[r2SCAN+rVV10] rhombohedral ZnC2S2O6F6 (No. 148): bulk elastic modulus = 20 GPa
[r2SCAN meta-GGA] tetragonal Hf4NiGa intermetallic (No. 124), (102)-oriented surface: surface energy = 2.08 J/m^2
[r2SCAN meta-GGA] rhombohedral Nb8Rh intermetallic (No. 148), (01-12)-oriented surface: WF = 3.90 eV
[r2SCAN meta-GGA] cubic W2Mo intermetallic (No. 227): D_calc = 15.42 g/cm³, energy above the convex hull of competing phases = 473 meV per atom, cohesion energy = 6.72 eV per atom, density of states at the Fermi level = 1.39 per eV per atom
[r2SCANh] monoclinic Bi4SnSi5O18 (No. 6): theoretical energy band gap = 4.63 eV
[r2SCAN+rVV10] tetragonal calcium lanthanum selenide CaLa2Se4 (No. 122): volume = 26.2 Å³/atom
[r2SCAN meta-GGA] Mg4ScAl3Cr4S16 (P2/m), (102) surface: surface energy = 0.96 J/m^2
[r2SCAN meta-GGA] Bi2Ru2O7 pyrochlore: volume = 12.6 Å³/atom
[r2SCAN+rVV10] triclinic NaClO4·2H2O (No. 2): shear modulus = 6 GPa, Young's modulus of elasticity = 15 GPa
[r2SCAN meta-GGA] orthorhombic Cu2GeTe2Se (112) surface (No. 44): surface energy = 0.37 J/m^2
[r2SCAN+rVV10] monoclinic PdSeO3 (No. 11): E_f = -0.70 eV per atom
[r2SCAN meta-GGA] monoclinic Ag24RuP23S24 (No. 8): D_calc = 4.63 g/cm³, energy above the convex hull of competing phases = 86 meV per atom, cohesion energy = 3.25 eV per atom
[r2SCAN+rVV10] monoclinic Li6Ba2Mg intermetallic (No. 12): shear modulus = 6 GPa, Young's modulus of elasticity = 15 GPa
[r2SCAN meta-GGA] cubic Ge3P4 (100) surface (No. 215): surface energy = 0.60 J/m^2
[r2SCAN meta-GGA] CNGS (Ca3Ga3NbSi2O14): bulk elastic modulus = 111 GPa
[r2SCAN meta-GGA] cubic Cu7Au intermetallic (No. 225), (111)-oriented surface: surface energy = 1.41 J/m^2
[r2SCAN meta-GGA] hexagonal Hf3Nb2Al3 intermetallic (No. 193): E_f = -0.39 eV per atom
[r2SCAN+rVV10] monoclinic HfTeSe4 (No. 10): D_calc = 6.42 g/cm³, energy above the convex hull of competing phases = 31 meV per atom, cohesion energy = 4.09 eV per atom
[r2SCAN+rVV10] ScTe5 (Cmcm), (041) surface: surface energy = 0.23 J/m^2
[HSE06, as a correction to r2SCAN] M-YTaO4 (010) surface (No. 15): HSE06 electron affinity = 2.90 eV, ionisation energy calculated with HSE06 = 8.61 eV
[DFT (PBEsol)] orthorhombic Sr2CuGeSi2 (No. 69): bulk elastic modulus = 64 GPa
[r2SCAN+U] triclinic sodium manganese oxide NaMn2O4 (No. 2): maximum magnetic moment on an individual atom = 3.31 μ_B, μ_0M_s = 0.00 T, magnetic energy difference ΔE = E_other − EFM (lowest-energy other order) = -23 meV per magnetic atom
[BEEF-vdW] monoclinic Re2RhPt8 intermetallic (No. 12): volume = 15.5 Å³/atom
[r2SCAN meta-GGA] monoclinic Fe6Ga2Al intermetallic (No. 12): E_f = -0.12 eV per atom
[r2SCAN+U] monoclinic strontium cadmium tungsten oxide Sr2CdWO6 (No. 14): bulk elastic modulus = 136 GPa
[r2SCAN meta-GGA] cubic MnNi7 intermetallic (No. 225): net spin moment = 1.07 μB/atom
[r2SCAN meta-GGA] monoclinic barium mercury tin oxide Ba4HgSn11O16 (20-1) surface (No. 6) (remark: may be polar): surface energy = 0.47 J/m^2
[HSE06 hybrid DFT] KAl(SO4)2 (P-3m1): theoretical smallest direct gap = 7.85 eV
[DFT (PBEsol)] tetragonal titanium silicide Ti2Si (201) surface (No. 140): WF = 3.76 eV
[r2SCAN meta-GGA] hexagonal indium titanium nitride InTi3N2 (No. 194): volume = 12.7 Å³/atom
[r2SCAN+rVV10] Bi24RhSb7S48 (P1), (101) surface: surface energy = 0.39 J/m^2
[r2SCAN meta-GGA] monoclinic Er2Te4O11 (No. 15): O vacancy formation energy E_vac at the surface = 2.65 eV